DFT results

Calculations on Ag3Cu3HgPt (Pmmm) with r²SCAN-L yield a density of states within about 0.4 eV of the Fermi level of 0.273 states/eV per atom. Calculations on C3OSTi6 (C2) with hybrid DFT (HSE06) yield a density of states within about 0.4 eV of the Fermi level of 0.319 states/eV per atom and an energy of mixing from Ti6C3O2 and Ti6C3S2 in the C2/m structure of 60.68 meV/atom. Calculations on Sc3Ir2Co (P-3m1) with HSEsol yield a density of states within about 0.4 eV of the Fermi level of 0.277 states/eV per atom and a largest spin moment on one atom of 1.586 μB. Calculations on neutral Ag_{Ti} (next to 3 Ag, 5 Al, 4 Cu and 4 Ti) in AgAl2CuTi2 (Amm2) (36-atom cell) with DFT (r2SCAN) yield a density of states within about 0.4 eV of the Fermi level of 0.534 states/eV per atom, a spin polarisation near the Fermi level of -0.34 %, a net spin moment of the cell of 13.74 μB and a largest spin moment on one atom of 1.208 μB. Calculations on S_{O} (site 2 of 2) in CrO2 (Pnma) (6.25% S) with LAK yield a density of states within about 0.4 eV of the Fermi level of 0.326 states/eV per atom, a spin polarisation near the Fermi level of 99.79 %, a net spin moment of the cell of 16 μB and a largest spin moment on one atom of 2.438 μB. Calculations on As4Sc5Se (Immm) with r²SCAN+D3(BJ) yield a density of states within about 0.4 eV of the Fermi level of 0.217 states/eV per atom. Calculations on Mn_{V} in A15 PdV3 (Pm-3n) (1 in 24) with DFT (r2SCAN) (remark: doubtful) yield a density of states within about 0.4 eV of the Fermi level of 1.036 states/eV per atom, a spin polarisation near the Fermi level of -2.69 %, a net spin moment of the cell of 0.275 μB and a largest spin moment on one atom of 3.259 μB. Calculations on Hf4Se8SnTe2 (P3m1) with r²SCAN+D3(BJ) yield a density of states within about 0.4 eV of the Fermi level of 0.121 states/eV per atom. With AM05, we obtain for Bi_{Mn} in MnSe4Yb2 (I41/amd) (1 in 4) (remark: 4f moments left out) a density of states within about 0.4 eV of the Fermi level of 0.328 states/eV per atom, a spin polarisation near the Fermi level of -61.57 %, a net spin moment of the cell of 14.33 μB and a largest spin moment on one atom of 4.115 μB. With DFT (PBEsol), we obtain for neutral Co_{Ru} (site 2 of 2) in Al6CoRh2Ru3 (Immm) (24-atom cell) a density of states within about 0.4 eV of the Fermi level of 0.413 states/eV per atom. Calculations on neutral Co_{Ga} in Co2GaY2 (P4/mbm) (30-atom cell) with HSEsol (remark: doubtful: the cells may be in different spin or electronic states, so their differences needn't come from the stated change) yield a density of states within about 0.4 eV of the Fermi level of 0.487 states/eV per atom, a spin polarisation near the Fermi level of -12.95 %, a net spin moment of the cell of 16.63 μB and a largest spin moment on one atom of 2.254 μB. With hybrid DFT (HSE06), we obtain for neutral V_{Nb} (site 4 of 5) in Nb9Ta2 (C2/m) (33-atom cell) a density of states within about 0.4 eV of the Fermi level of 1.131 states/eV per atom. With hybrid DFT (HSE06), we obtain for Pt substituting for Ru (16-fold site) in Cr9Ru4 (R-3m) (1 in 16) (remark: doubtful: the cell isn't fully relaxed) a density of states within about 0.4 eV of the Fermi level of 0.589 states/eV per atom. With DFT (r2SCAN), we obtain for neutral Al_{La} in AlCu4La2Sn3 (P-4m2) (30-atom cell) a density of states within about 0.4 eV of the Fermi level of 0.364 states/eV per atom. Calculations on AlCaGePt2 (P4/nmm) with DFT (PBEsol) yield a density of states within about 0.4 eV of the Fermi level of 0.522 states/eV per atom. Calculations on a neutral Pt vacancy (site 2 of 4) in Hf2TaPt9 (P4/mmm) (24-atom cell) with DFT (PBEsol) yield a density of states within about 0.4 eV of the Fermi level of 0.602 states/eV per atom.